Simulation summary

Formula	Symmetry	System	Functional	Remark	Result
V2Pd	Fmmm, no. 69	-	LDA	-	density of states within about 0.2 eV of the Fermi level 1.022 states/eV per atom; mean Fermi velocity 3.144 10⁵ m/s
LaScIn2O6	R-3	on the lattice of LaAlIn2O6	GGA-PBEsol	-	static dielectric constant 14.2
Sc2Rh4Cu2B	I4/mmm, no. 139	-	r²SCAN+SOC	-	density of states within about 0.2 eV of the Fermi level 0.257 states/eV per atom
Sc3AsS2	P-3m1, no. 164	-	BEEF-vdW	-	density of states within about 0.2 eV of the Fermi level 0.493 states/eV per atom
YAlTe2	Pm	-	PET-MAD-S 1.6 (machine-learned potential)	-	formation energy -1.09 eV/atom
CrCo4	I4/m, no. 87	-	mBEEF	doubtful	net magnetic moment 0.85 μB/atom
Zr2Co2Ag	Immm, no. 71	-0.75% isotropic strain within the (001) plane	r²SCAN	-	density of states within about 0.2 eV of the Fermi level 0.561 states/eV per atom; spin polarisation near the Fermi level -0.26 %; largest spin moment on one atom 0.932 μB; energy relative to the unstrained cell 1.313 meV/atom; mean in-plane stress, positive in tension -1.696 GPa
Sr2SeS5	P1, no. 1	-	GGA-PBEsol	-	volume 24.3 Å³/atom